Computed values

Task: estimate the r2SCAN+rVV10 result for one triplet O2 molecule in normal-density amorphous SiO2 generated by bond switching (at one cell's bottleneck, in a ring of 10 Si and 10 O atoms, centred 2.62 Å from the nearest atom of the undisturbed glass, closest contact O to O 2.64 Å, at the transition state) (remark: the glass is a bond-switching model; the search can miss sites where the gas takes an electron or reacts).
Answer: highest harmonic vibrational wavenumber of the guest in the rigid glass 1630 1/cm, 2nd highest harmonic normal-mode frequency of the gas species with the glass network fixed 210 1/cm, ω_harm of the guest (3rd highest mode, fixed host) 180 1/cm, ω_harm of the guest (4th highest mode, fixed host) 140 1/cm and ω_harm of the guest (5th highest mode, fixed host) 90 1/cm

Q: What does r2SCAN + T-matrix and Boltzmann transport give for Ga on C's site in 3C-SiC in F-43m (charge -1, no free-carrier scattering, 1e20 defects/cm³) (remark: this method missed its lab check on dopants that give free carriers; the defect's scattering is probably a little low; may not be converged in the phonon mesh)?
A: The lattice thermal conductivity at room temperature with defect scattering from force-constant changes only is 304 W/(m·K).

Q: What does r2SCAN+rVV10 give for one Sn atom on ideal, vacancy-free freestanding monolayer graphene (remark: not checked against measurements)?
A: The permeation barrier across the sheet, referenced to the landing site is 10.75 eV.

Q: What does DFT-LDA give for wurtzite Ga0.75Sc0.25N with 16.7% B on the cation sublattice (no applied stress, one SQS realization with cell contents Ga28Sc12B8N48, uniformly poled (one domain)) (remark: not checked against measurements)?
A: The elastic stiffness coefficient c11 (Voigt notation) is 309 GPa, the elastic stiffness coefficient c12 (Voigt notation) is 151 GPa, the elastic stiffness coefficient c13 (Voigt notation) is 131 GPa, the elastic stiffness coefficient c33 (Voigt notation) is 276 GPa and the elastic stiffness coefficient c44 (Voigt notation) is 82 GPa.

Q: What does PBE0-D3(BJ)/SMD//B3LYP-D4 give for the aqueous cleavage of the Si-O bond of Si(OH)2-O in the ring Si(OH)2O(SiH2O)4 (a cluster model of SiO2) by OH⁻ (microsolvated by 3 extra waters, 1 mol/L etchant, associative route) (remark: this method missed its lab check)?
A: The ΔG‡ at 25 °C (maximum rise in G from the reactants or any prior minimum) is 68.4 kJ mol⁻¹ and the log10 of the reaction rate per bond in 1/s from the Eyring equation at 25 °C with 1 M etchant is 0.8.

Q: What does CCSD(T)//ωB97X-D3(BJ) give for the gas-phase electron-impact dissociative ionization e + CHF2Cl → CHF2⁺ + Cl + 2e?
A: The reaction threshold energy from thermochemistry at 0 K is 12.32 eV.

Task: estimate the scalar-relativistic MP2 result for an isolated Ne⁰–Fe⁰ atom pair (lowest-energy state found, with respect to the isolated atoms) (remark: not checked against measurements).
Answer: pair interaction energy at an interatomic distance of 2.8 Å 0.129 eV

Q: What does rev-vdW-DF2 give for surface-bound C6H6 on the Si-terminated (112) plane of tetragonal-phase WSi2 (slab area 1.66 × 10⁻¹⁴ cm² per cell) (remark: a forced packing, past saturation; lies above a mixture of thinner and denser layers in rev-vdW-DF2)?
A: The work function at an adsorbate density of 3.0 nm⁻² is 4.16 eV and the mean atoms-in-molecules (Bader) net charge per adsorbate at 3.0 per square nanometre is -1.05 e.

Q: What does r2SCAN+rVV10 give for the reaction N-H* + Ru(C6H6)(chd) → N-Ru(C6H6)(chd·H)* (Ru(C6H6)(chd) = (benzene)(1,3-cyclohexadiene)ruthenium) on AlN(0001) surface terminated by NH2 on three quarters of the top Al and by NH3 on the remaining quarter (1.00 nm² of surface per supercell) (remark: this method missed its lab check on barriers; a lower path may exist; the polar slab has an unscreened field)?
A: The activation energy E_a referenced to the adsorbed state is 2.37 eV and the transition-state level, with the zero of energy at the separated reactants is 1.75 eV.

Task: estimate the r2SCAN+rVV10 result for SiH2(NEt2)2 adsorbed on bare monoclinic ZrO2(-111) (adsorbed as the whole molecule, 0.75 per square nanometre).
Answer: sum of the net atomic Bader charges over the adsorbate 0.19 e and adsorbate-induced shift of the vacuum level -0.54 eV

Task: estimate the LDA on r2SCAN+rVV10 geometries result for a free-standing (101) slab of tetragonal (P42/nmc) Hf0.5Zr0.5O2 with 6 cation layers (indexed on a 3.6 × 3.6 × 5.2 Å cell, Hf and Zr in alternate planes, bare, doped with 2 N for O and 1 O vacancy per 45 Å² cell, dopants in the second cation layer) (remark: not checked against measurements; the doped film is only metastable).
Answer: dopant solution energy referenced to NH3 (taken up) and H2O (released) 2.347 eV per N and change in E_vac(dopant side) − E_vac(far side) due to doping -0.95 eV

Q: What does r2SCAN+rVV10 give for the reaction [C6H6N]* + RuCpEt(CO)2 → [C6H6N]Ru(C5H5)Et(CO)* + CO (RuCpEt(CO)2 = dicarbonyl(cyclopentadienyl)(ethyl)ruthenium) at a full inhibitor layer of aniline (bound by aniline → C6H6N* + ½ H2; 1.9 per nm²) on bare Ru(0001) (1.57 nm² cell) (remark: not checked against measurements)?
A: The transition-state level, with the zero of energy at the separated reactants is 0.63 eV, the activation energy E_a referenced to the adsorbed state is 2.57 eV, the reaction energy before product desorption, relative to the separated reactants is -1.62 eV and the ΔE_rxn (separated reactants → separated products) is 0.76 eV.

Q: What does r2SCAN with semicore states give for an O atom (bonded to 3 In and 2 Zn at 2.01 to 2.61 Å) in a-InGaZnO (In:Ga:Zn = 5:1:3) (quenched, defect-free, sample ID 2) (remark: such values missed their lab check; a learned potential made the glass)?
A: The nuclear quadrupole coupling constant C_Q of ¹⁷O is 3.50 MHz.

Task: estimate the PBE0-D3(BJ) result for the gas-phase reaction SeH(vinyl) → Se + C2H4 (remark: not checked against measurements).
Answer: heat of reaction at 298 K (ΔH, negative if exothermic) 169.1 kJ mol⁻¹ and ΔrS(298 K, 1 bar) 110 J/(mol K)

Q: What does DD-PBE0 give for interstitial H in amorphous In-Ga-Zn oxide (In:Ga:Zn = 2:1:2) (mean over sites) (remark: a learned potential made the glass; leaves out levels buried in the valence band, so may be too shallow)?
A: The occupied Kohn-Sham level of H relative to the CBM, charge state -1 is -2.63 eV.

Q: What does ωB97M-V//ωB97X-D3(BJ) give for the gas-phase dissociative electron attachment e⁻ + RuCpEt(CO)2 → RuEt(CO)2 + Cp⁻ (remark: not checked against measurements)?
A: The reaction threshold energy from thermochemistry at 0 K is 1.96 eV.

Q: What does r²SCAN give for an H atom (of a hydroxyl; nearest O at 0.971 and 2.09 Å; its O has Zn at 2.05 Å (which has 5 O), In at 2.15 Å (6 O)) at interstitial H (charge -1; as a hydroxyl; nearest metals Zn at 2.7 Å, In at 2.7 Å, Ga at 3.0 Å, Ga at 3.1 Å and In at 3.2 Å) in amorphous InGaZnO4 of low density (5.24 g/cm³) (remark: such values missed their lab check, which had only other elements; a learned potential made the glass; metals trap two of the electrons, and in HSE06 such forms are almost never as stable as charge +1; includes a lasting rearrangement of the glass)?
A: The ²H quadrupole coupling constant C_Q is 0.280 MHz and the η (EFG) is 0.04.

Task: estimate the r2SCAN ΔSCF on HSE06 geometries result for a Si atom (bonded to 3 C at 1.90 Å; 0.0 Å from the defect's centre; 0.7 Å into the 4H-SiC from the interface at the Si face (0001) of 4H-SiC) at a Si dangling bond (backed by three C) (charge 0; spin moment 1 μB; 0.7 Å into the 4H-SiC from the interface at the Si face (0001) of 4H-SiC) in a stack of 4H-SiC substrate with its polar faces covered by nitrided SiO2 (remark: atoms' shifts narrowly missed their lab check; one small model of the interface; the mean of any spin-split line; the frozen core made Si's shifts 12% too large in test molecules).
Answer: Si 2p BE shift (reference: mean peak position inside defect-free 4H-SiC) -0.18 eV

Q: What does PBEsol ΔSCF on r2SCAN+rVV10 geometries give for a surface F atom (bonded to Hf; 0.5 Å below the adsorbate-free surface's top heavy atom) beside intact adsorbed HCOOH on fluorinated monoclinic HfO2(-111), with 18.3 F per nm² (coverage 0.76 per nm²) (remark: its lab check passed, but had no case like this; the surface is metastable, as it has a lower form; a bond of the surface opens)?
A: The F 1s core-level binding energy (CLBE, from the surface's pre-adsorption vacuum level, aligned to one measured peak) is 691.06 eV.

Task: estimate the PBE0-D3(BJ)/SMD//B3LYP-D4 with 12 explicit outer waters result for the aqueous half-reaction [MoO2Cl2(OH)(H2O)]⁻ + H⁺ + e⁻ ⇌ [MoOCl2(OH)2(H2O)]⁻ (remark: the method's mean absolute error on like measurements is 0.19 V).
Answer: standard electrode potential vs SHE 0.36 V

Q: What does r2SCAN+rVV10 give for the initially bare MgO(100) surface at HBr coverage of 2.8 nm⁻² (periodic surface cell, 1.41 nm² in area) (remark: a rebuilt layer, which a real surface needn't reach)?
A: The N_broken (back bonds, per cell) is 4.

Q: What does harmonic transition-state theory on RPBE//rev-vdW-DF2 give for the bond scission N2H4(a) → NH2NH(a) + H(a) on Mo(110) with an ethylbenzene adlayer of 1.1 molecules/nm² (1.75 nm² cell, PhEt: ethylbenzene)?
A: The log10(k_f/s⁻¹) at 200 °C is 8.1, the log10(k_f/s⁻¹) at 300 °C is 8.9, the log10(k_f/s⁻¹) at 400 °C is 9.5 and the log10 of the reverse reaction rate per site in s⁻¹ at unit coverages and 300 °C is -2.1.

Q: What does ωB97M-V/SMD//B3LYP-D4 give for the aqueous cleavage of the Ge-F bond of [GeF5-F]²⁻ by water (helped by HF) (3 further explicit waters, etchant at 1 mol/L, dissociative path) (remark: this method missed its lab check; continuum solvation is poor at so high a charge)?
A: The ΔG of the reactant complex vs. separated reactants (25 °C) is 10.8 kJ mol⁻¹, the Gibbs energy of the first transition state relative to the separated reactants (Ge-F breaks and H transfer, 25 °C) is 82.6 kJ/mol, the G_INT − ΣG(isolated reactants) at 25 °C for the bond-broken intermediate with the vacated site unoccupied is 75.2 kJ mol⁻¹ and the free energy of the product complex with respect to the isolated reactants at 25 °C is 26.2 kJ mol⁻¹.

Task: estimate the ωB97M-V//ωB97X-D3(BJ) result for the gas-phase ligand-exchange reaction Pt(CH2CHCH2)2 + Al(CH3)3 → Pt(CH2CHCH2)(CH3) + Al(CH2CHCH2)(CH3)2 (remark: not checked against measurements; the saddle lies below the separated products).
Answer: enthalpy of activation at 298 K (singlet pathway, from separated reactants) 20.4 kJ mol⁻¹

Q: What does ωB97M-V//ωB97X-D3(BJ) give for gaseous Rh(CO)(PF3) (name: carbonyl(trifluorophosphine)rhodium)?
A: The Rh 4d character of the added electron's orbital in the geometry-optimised anion is 72 %, the Rh 5s character of the added electron's orbital in the geometry-optimised anion is 13 % and the RMS orbital radius of the additional electron in the relaxed negative ion is 1.4 Å.

Q: What does HSE06-D3(BJ)//r2SCAN+rVV10 give for the reaction Cl* + MoO2Cl2 → MoO2Cl3* (bound by one of its O in the place of that Cl) on silicon (100) surface, 2×1 dimer reconstruction, with one chlorine atom on each dimer atom (1.18 nm² of surface per supercell) (remark: r2SCAN+rVV10 missed its lab check on barriers)?
A: The activation energy E_a referenced to the adsorbed state is 0.57 eV and the transition-state level, with the zero of energy at the separated reactants is 0.17 eV.

Task: estimate the r²SCAN result for an In atom (bonded to 5 O; to 6 O without the defect; 2.32 Å from the defect) at an O vacancy holding one H (charge +1; as H on metal; the missing O was bonded to 4 In; nearest metals In at 2.2 Å, In at 2.2 Å, In at 2.3 Å, In at 2.3 Å and In at 3.4 Å) in a-InGaZnO (In:Ga:Zn = 10:1:1) (remark: such values missed their lab check, which had only other elements; a learned potential made the glass).
Answer: ¹¹⁵In quadrupolar coupling constant C_Q 273 MHz and η (EFG) 0.55

Q: What does r²SCAN give for an O atom (bonded to 1 Ga and 3 Zn at 1.87 to 2.01 Å) in amorphous ternary oxide containing gallium and zinc in a mole ratio of 1 to 2 (quenched, defect-free, sample ID 2) (remark: such values missed their lab check; a learned potential made the glass)?
A: The nuclear quadrupole coupling constant C_Q of ¹⁷O is 1.31 MHz and the η (EFG) is 0.46.

Q: What does ωB97X-D3(BJ) give for gaseous Ru(allyl)(CO)3 (name: (allyl)tricarbonylruthenium)?
A: The Hirshfeld charge on Ru is 0.27 e, the stockholder (Hirshfeld) charge of the coordinated allyl is -0.10 e, the Hirshfeld charge per carbonyl ligand is -0.04 e, the Hirshfeld spin population on the Ru atom is 0.63, the Hirshfeld spin population on the allyl ligand is 0.11 and the Hirshfeld spin population ρ_s of each carbonyl is 0.07.

Task: estimate the transition-state theory on optB88-vdW//r2SCAN+rVV10 result for bis(tert-butylimido)bis(dimethylamido)molybdenum adsorbed on a-MoO3 with 4.1 OH/nm² (Mo native oxide model) (in-plane cell area 1.46 nm², pressure of the gas 10 Pa) (remark: not checked against measurements; an electron probably moves on adsorption; its electronic state is in doubt; one patch of a glass that a learned potential made; the adsorbed molecule is an ion).
Answer: log10 θ_mol,eq (fractional, non-reactive) at 250 °C -0.3

Q: What does ωB97M(2) with measured sublimation enthalpies and rev-vdW-DF2's formation energy of the solid give for the reaction Ni(dmap)2(g) + 2 SiH4(g) → NiSi2(s) + 2 CH3N(CH3)CH2C(CH3)O(g) + 5 H2(g) (dmap: 1-dimethylamino-2-propoxide) (remark: the same calculation in ωB97M-V missed its lab check)?
A: The heat of reaction at 298 K (ΔH) is 0.22 eV.

Q: What does r2SCAN+rVV10 give for the reaction Si-OH + H2 → Si-H + H2O of one molecule with one Si-OH bond in amorphous SiO2 with one OH group per six Si atoms (Si36O75H6 model) (at one 1.62 Å bond picked as typical, with the attacked Si bonded to 4 O, and the leaving O to 1 H and 1 Si at an angle of 116° to the bond, in the product) (remark: the glass is a bond-switching model)?
A: The Si–H attack distance (target atom to the attacking atom of the molecule) is 1.46 Å.